Calculated properties

At the DFT (LDA) level, V$_4$CN$_3$ (space group Cmmm) shows an elastic Debye temperature of 899.2 K.